1. Bi₄Sb₂S₂Te₇ (P1, no. 1): HSE06+D3(BJ) (remark: doubtful: it includes the strain energy of another functional's geometry) ΔHf -0.18 eV per atom
2. ordered AgSbSe₂.₅S₀.₅ (Cm, no. 8): DFT (PBEsol) ΔHf -0.11 eV per atom
3. HfNb2Si2 (P4/mbm): DFT (PBEsol) ΔHf -0.81 eV per atom
4. calcium hydride fluoride (Pmc2₁, no. 26): r2SCAN meta-GGA ΔHf -2.42 eV per atom
5. ZrPbO₄ (I4₁md, no. 109): HSE06 hybrid DFT ΔHf -2.17 eV per atom
6. Y₂SbTe (P4/mmm, no. 123): r2SCAN meta-GGA ΔHf -1.53 eV per atom
7. Y3RhPd2Ga3 (P-62m): optPBE-vdW ΔHf -0.89 eV per atom
8. CaPdIn₂ (Cmcm, no. 63): vdW-DF2 (remark: doubtful: it includes the strain energy of another functional's geometry) ΔHf -0.46 eV per atom